DFT-PBEsol gives C-site Co in 3C-SiC (net charge +1, off-centre Co in the optimised geometry, akin to an interstitial with an adjacent vacancy) (remark: from a small supercell, whose images affect the defect strongly) a d(Co–C) for the 3 closest C neighboring Co or its starting site of 2.11 Å, a d(Co–Si) for the 3 closest Si neighboring Co or its starting site of 2.11 Å, a cobalt–silicon separation for the 4th to 6th nearest Si atoms in the combined coordination environment of Co and its original site of 2.50 Å and a 7th shortest Co···Si contact distance among Si atoms adjacent to Co or to its initial position of 3.41 Å.